gaseous AlMe(NiPr2)⁺, singlet, cation of: (diisopropylamido)(methyl)aluminium | ωB97X-D3(BJ) | Al–C distance (center to ligand): 1.906 Å | distance between the aluminum and nitrogen atoms: 1.726 Å | C–Al–N angle: 179 degrees
product complex of the gas-phase ligand exchange Pt(CH3)3Cp + AlH3 → PtH(CH3)2Cp + AlH2(CH3), singlet | ωB97X-D3(BJ) | r_Al–C (bond formed during the reaction): 1.97 Å | Mayer bond index of the Al-C bond that the reaction creates: 1.06
gaseous AlMe2Cl(NHMe2) | PBE0-D3(BJ) | Al-C bond length (central atom to ligand): 1.962 Å | Al-Cl bond length (central atom to ligand): 2.172 Å | Al-N bond length (central atom to ligand): 2.044 Å | intrinsic atomic orbital partial charge on the central aluminum: 1.04 e | net atomic charge of the central aluminum atom by Bader partitioning: 2.37 e
gaseous Al(Me-amd)(CH3)2, Me-amd: N,N'-dimethylacetamidinate | PBE0-D3(BJ) | Al-C bond length (central atom to ligand): 1.964 Å | shortest bond length from the central Al to a ligand N atom: 1.940 Å | longest distance from the central Al to a coordinated N: 1.943 Å | central-atom Al partial charge, IAO scheme: 1.16 e | Q_Bader(Al), central atom: 2.39 e
gaseous AlEt2Cl | PBE0-D3(BJ) | Al-C bond length (central atom to ligand): 1.952 Å | Al-Cl bond length (central atom to ligand): 2.116 Å | intrinsic atomic orbital partial charge on the central aluminum: 1.09 e | net atomic charge of the central aluminum atom by Bader partitioning: 2.29 e
intermediate of the gas-phase ligand exchange Rh(C2H4)2Cp + Al(CH3)3 → Rh(C2H4)2(CH3) + Al(CH3)2Cp, singlet, with both the old and the new bonds | ωB97X-D3(BJ) | r_Al–C (bond formed during the reaction): 2.16 Å | Mayer bond index of the Al-C bond that the reaction creates: 0.73
gaseous AlEt3(AsH3) | PBE0-D3(BJ) | Al-C bond length (central atom to ligand): 1.981 Å | Al-As bond length (central atom to ligand): 2.714 Å | intrinsic atomic orbital partial charge on the central aluminum: 0.92 e | net atomic charge of the central aluminum atom by Bader partitioning: 2.28 e
product complex for the gas-phase ligand-exchange reaction Al(CH₃)₂Cl + BH₃ → AlH(CH₃)Cl + BH₂CH₃, singlet | ωB97X-D3(BJ) | Al-C bond length (bond that breaks during the reaction): 3.37 Å | Mayer bond order of the Al–C bond broken in the reaction: 0.00 | B-H bond length (bond that breaks during the reaction): 1.30 Å | Mayer bond order of the B–H bond broken in the reaction: 0.50 | r_Al–H (bond formed during the reaction): 1.73 Å | Mayer bond index of the Al-H bond that the reaction creates: 0.45
gaseous AlMe(NH3), name: ammine(methyl)aluminium | ωB97X-D3(BJ) | distance between the aluminum and carbon atoms: 2.018 Å | distance between the aluminum and nitrogen atoms: 2.248 Å | C–Al–N angle: 86 degrees
gas-phase formation of AlH(C₂H₅)(CH₃) and Zn(C₂H₅)(CH₃) from AlH(CH₃)₂ and Zn(C₂H₅)₂ via ligand exchange | ωB97X-D3(BJ) | Al–C internuclear separation for the new bond in the first-listed product: 1.96 Å | Mayer bond order of the new Al-C bond in the first product: 1.02 | Hirshfeld partial charge on the Al atom of the first product: 0.55 e | r(Zn–C) for the bond formed in the second product: 1.94 Å | Zn-C Mayer BO (bond formed, product 2): 1.01 | Hirshfeld charge on Zn in the second product: 0.48 e
association complex formed by Pt(CH₃)₂(CO)₂ and AlCl₃ in the gas phase before they exchange ligands to yield Pt(CH₃)Cl(CO)₂ and Al(CH₃)Cl₂, singlet | ωB97X-D3(BJ) | r_Al–C (bond formed during the reaction): 3.09 Å | Mayer bond index of the Al-C bond that the reaction creates: 0.08
gaseous AlMe2(NHMe), name: dimethyl(methylamido)aluminium | ωB97X-D3(BJ) | Al–C distance (center to ligand): 1.954 Å | distance between the aluminum and nitrogen atoms: 1.777 Å | θ_C-Al-C: 124 degrees | C–Al–N angle: 118 degrees
product complex for the gas-phase ligand-exchange reaction Al(CH₃)₂Cl + AlH₃ → AlH(CH₃)Cl + AlH₂(CH₃), singlet | ωB97X-D3(BJ) | r_Al–C (bond formed during the reaction): 1.94 Å | Mayer bond index of the Al-C bond that the reaction creates: 1.12
transition state of the gas-phase ligand exchange Ru(dmpd)2 + Al(CH3)3 → Ru(dmpd)(CH3) + Al(dmpd)(CH3)2, singlet path, step 1 of 2; dmpd: 2,4-dimethylpentadienyl | ωB97X-D3(BJ) | r_Al–C (bond formed during the reaction): 2.35 Å | Mayer bond index of the Al-C bond that the reaction creates: 0.35
transition state of the gas-phase ligand exchange Mo(CH2CHCH2)Cp(CO)2 + AlCl3 → Mo(CH2CHCH2)Cl(CO)2 + AlCpCl2, singlet path, step 1 of 2 | ωB97X-D3(BJ) | r_Al–C (bond formed during the reaction): 1.99 Å | Mayer bond index of the Al-C bond that the reaction creates: 0.81
pre-reaction complex in the gas-phase reaction of Al(CH₃)₃ with Si(OH)(CH₃)(OSiH₃)₂ to give Al(OSi(CH₃)(OSiH₃)₂)(CH₃)₂ and CH₄, singlet; second reactant: a molecular model of a silanol beside a methyl; surface modeled: a low-k organosilicate | ωB97X-D3(BJ) | Al-C bond length (bond that breaks during the reaction): 1.98 Å | Mayer bond order of the Al–C bond broken in the reaction: 1.04 | H-O bond length (bond that breaks during the reaction): 0.96 Å | Mayer bond order of the H–O bond broken in the reaction: 0.89 | r_Al–O (bond formed during the reaction): 2.01 Å | Mayer bond index of the Al-O bond that the reaction creates: 0.41